Computed values

We ran GGA-PBEsol on Ti3B4 (space group Immm, orthorhombic) (remark: not checked against measurements) and found that its λe-ph is 0.208, its transport e-ph coupling strength in the a direction, λtr,a is 0.242, its λtr (∥ b) is 0.229, its c-axis transport electron–phonon coupling constant is 0.215 and its ω_log is 45.2 meV. When AlTaNi2 (space group Fm-3m, cubic) is calculated with RPBE (remark: not checked against measurements; the lattice has imaginary phonons at 295 K in one or more functionals), the λe-ph is 0.797, the transport electron-phonon coupling constant λtr is 0.887 and the ω_log is 8.06 meV. We ran r2SCAN + spin-orbit coupling on Pd3Ca2Ge (space group R-3m, rhombohedral) (remark: not checked against measurements) and found that its λe-ph is 0.195, its transport e-ph coupling strength in the a direction, λtr,a is 0.191, its c-axis transport electron–phonon coupling constant is 0.216 and its ω_log is 13.4 meV. When CaCu5-type Cu5La (space group P6/mmm, hexagonal) is calculated with r²SCAN (remark: not checked against measurements; the phonons aren't converged), the λe-ph is 0.518, the transport e-ph coupling strength in the a direction, λtr,a is 0.506, the c-axis transport electron–phonon coupling constant is 0.603 and the ω_log is 10.8 meV. When Ag5Sr (space group P6/mmm, hexagonal) is calculated with r2SCAN + spin-orbit coupling (remark: not checked against measurements), the λe-ph is 0.280, the transport e-ph coupling strength in the a direction, λtr,a is 0.269, the c-axis transport electron–phonon coupling constant is 0.269 and the ω_log is 8.47 meV. When half-Heusler PdMgSb (space group F-43m, cubic) is calculated with RPBE (remark: not checked against measurements), the λe-ph is 0.371, the transport electron-phonon coupling constant λtr is 0.370 and the ω_log is 12.1 meV. We ran RPBE on B19 IrW (remark: not checked against measurements) and found that its λe-ph is 0.464, its transport e-ph coupling strength in the a direction, λtr,a is 0.473, its λtr (∥ b) is 0.500, its c-axis transport electron–phonon coupling constant is 0.390 and its ω_log is 16.3 meV. We ran GGA-PBEsol on Mo2Hf (space group Fd-3m, cubic) (remark: not checked against measurements) and found that its λe-ph is 0.279, its transport electron-phonon coupling constant λtr is 0.284 and its ω_log is 18.3 meV. When Al5Mo (space group R-3c) is calculated with RPBE (remark: not checked against measurements), the λe-ph is 0.314, the transport e-ph coupling strength in the a direction, λtr,a is 0.312, the c-axis transport electron–phonon coupling constant is 0.352 and the ω_log is 25.7 meV. When Li2PdIn (space group F-43m) is calculated with r²SCAN (remark: not checked against measurements), the λe-ph is 0.395, the transport electron-phonon coupling constant λtr is 0.403 and the ω_log is 11.7 meV. When L12 Rh3Zr is calculated with r²SCAN (remark: not checked against measurements), the λe-ph is 0.435, the transport electron-phonon coupling constant λtr is 0.432 and the ω_log is 18.5 meV. We ran r²SCAN on magnesium (space group Im-3m, cubic) (remark: not checked against measurements; the phonons aren't converged; the lattice has imaginary phonons at 295 K in one or more functionals) and found that its λe-ph is 0.379, its transport electron-phonon coupling constant λtr is 0.393 and its ω_log is 10.2 meV. In experiments on Mg (P63/mmc), the electron–phonon coupling constant is 0.35 (empirical, from tunnelling, Tc and specific heat). When rock-salt tantalum carbide (space group Fm-3m, cubic) is calculated with r2SCAN + spin-orbit coupling (remark: not checked against measurements; the phonons aren't converged), the λe-ph is 1.08, the transport electron-phonon coupling constant λtr is 1.54 and the ω_log is 17.7 meV. When it is measured, the electron–phonon coupling constant is 0.62. We ran GGA-PBEsol on vanadium aluminum carbide MAX phase (remark: not checked against measurements) and found that its λe-ph is 0.264, its transport e-ph coupling strength in the a direction, λtr,a is 0.288, its c-axis transport electron–phonon coupling constant is 0.264 and its ω_log is 35.1 meV. When NiAs-type NiBi (space group P63/mmc) is calculated with RPBE (remark: not checked against measurements), the λe-ph is 0.354, the transport e-ph coupling strength in the a direction, λtr,a is 0.372, the c-axis transport electron–phonon coupling constant is 0.390 and the ω_log is 10.5 meV. When Heusler AlScNi2 is calculated with GGA-PBEsol (remark: not checked against measurements), the λe-ph is 0.294, the transport electron-phonon coupling constant λtr is 0.340 and the ω_log is 15.3 meV. When LiRuIn2 (space group Fm-3m) is calculated with RPBE (remark: not checked against measurements), the λe-ph is 0.326, the transport electron-phonon coupling constant λtr is 0.335 and the ω_log is 11.2 meV. When InAuLi2 (space group F-43m, cubic) is calculated with GGA-PBEsol (remark: not checked against measurements), the λe-ph is 0.440, the transport electron-phonon coupling constant λtr is 0.434 and the ω_log is 9.66 meV. We ran r2SCAN + spin-orbit coupling on LuPd2Si2 (space group I4/mmm) (remark: not checked against measurements) and found that its λe-ph is 0.422, its transport e-ph coupling strength in the a direction, λtr,a is 0.474, its c-axis transport electron–phonon coupling constant is 0.423 and its ω_log is 14.9 meV. When Cr3Si-type AlMo3 is calculated with r2SCAN + spin-orbit coupling (remark: not checked against measurements), the λe-ph is 0.333, the transport electron-phonon coupling constant λtr is 0.343 and the ω_log is 24.6 meV. We ran GGA-PBEsol on SrAu5 (space group P6/mmm) (remark: not checked against measurements) and found that its λe-ph is 0.335, its transport e-ph coupling strength in the a direction, λtr,a is 0.340, its c-axis transport electron–phonon coupling constant is 0.328 and its ω_log is 6.89 meV. We ran RPBE on B2 nickel monoaluminide (remark: not checked against measurements) and found that its λe-ph is 0.276, its transport electron-phonon coupling constant λtr is 0.317 and its ω_log is 18.6 meV. We ran r²SCAN on B2 AlOs (remark: not checked against measurements) and found that its λe-ph is 0.455, its transport electron-phonon coupling constant λtr is 0.439 and its ω_log is 15.1 meV.